{"formula": "Co8Sn", "sg": "I4/mmm", "xc": "r²SCAN", "volume [Å³ per atom]": 11.8}
{"formula": "Ta4ZnC3", "sg": "P63/mmc", "xc": "r²SCAN", "electrons per atom (filled shells, Ta 5d)": 3.9, "band centre from the Fermi level (filled shells, Ta 5d) [eV]": -3.87, "electrons per atom (filled shells, Zn 3d)": 9.9, "band centre from the Fermi level (filled shells, Zn 3d) [eV]": -6.68, "electrons per atom (filled shells, C 2p)": 3.4, "band centre from the Fermi level (filled shells, C 2p) [eV]": -4.91}
{"formula": "monoclinic Al2O11Se4", "sg": "Pc", "xc": "r2SCAN+SOC", "valence spin splitting [meV]": 0.00, "conduction spin splitting [meV]": 16, "conduction spin splitting coefficient α [eV Å]": 0.05}
{"formula": "monoclinic AlPd2Zn6", "sg": "C2/m", "xc": "r²SCAN", "interband ε2 (3 eV)": 15, "interband ε2 (5 eV)": 5.3}
{"formula": "rhombohedral Co6Nb3Ta4", "sg": "R-3m", "xc": "r²SCAN", "calculated band gap with spin-orbit coupling [eV]": 0.00}
{"formula": "monoclinic CdCl8IrNa2", "sg": "P2/m", "xc": "r2SCAN+rVV10", "mean electron mass [electron masses]": 40.00}
{"formula": "orthorhombic Ba2O5Ta", "sg": "Pnma", "xc": "HSE", "calculated band gap [eV]": 2.25}
{"formula": "tetragonal IrPd2Zn4", "sg": "I4/mmm", "xc": "r²SCAN", "reflectance (450 nm) [%]": 48, "reflectance (550 nm) [%]": 53, "reflectance (633 nm) [%]": 52, "reflectance (650 nm) [%]": 53}
{"formula": "tetragonal Ga3Ir4MgSr2", "sg": "P-4m2", "xc": "r²SCAN", "energy of formation [eV per atom]": -0.56}
{"formula": "rhombohedral As2Co2EuO8", "sg": "R-3", "case": "151Eu Mössbauer spectrum", "xc": "r²SCAN", "isomer shift against EuF3 (Eu) [mm/s]": -14.3, "quadrupole coupling (Eu) [mm/s]": 3.47, "field gradient Vzz (Eu) [×10²¹ V/m²]": 2.76, "field gradient's asymmetry (Eu)": 0.00}
{"formula": "trigonal Ag2F9K3Ni", "sg": "P-3m1", "xc": "r2SCAN+U", "volume [Å³ per atom]": 15.0}
{"formula": "monoclinic PbRb2Se4Sn2", "sg": "C2/m", "xc": "r2SCAN+rVV10", "volume [Å³ per atom]": 31.9}
{"formula": "rhombohedral As2CaNi2O8", "sg": "R-3", "xc": "r2SCAN+U", "bulk over shear modulus": 2.01, "longitudinal sound speed [km/s]": 5.41, "transverse sound speed [km/s]": 2.96, "mean sound speed [km/s]": 3.30, "Debye temperature [K]": 435, "minimum lattice thermal conductivity [W/(m K)]": 1.2}
{"formula": "tetragonal NaNpO8W2", "sg": "I-4", "xc": "r2SCAN+U", "site moments (Np) [μB]": 3.49}
{"formula": "monoclinic AuGe2Se2", "sg": "C2/m", "xc": "r2SCAN+rVV10", "electrons per atom (filled shells, Au 5d)": 9.6, "band centre from the Fermi level (filled shells, Au 5d) [eV]": -4.45, "electrons per atom (filled shells, Ge 4s)": 1.6, "band centre from the Fermi level (filled shells, Ge 4s) [eV]": -8.17, "electrons per atom (filled shells, Ge 4p)": 2.4, "electrons per atom (filled shells, Se 4p)": 4.3}
{"formula": "monoclinic B4Cr3W2", "sg": "P21/c", "xc": "r²SCAN", "volume [Å³ per atom]": 9.5}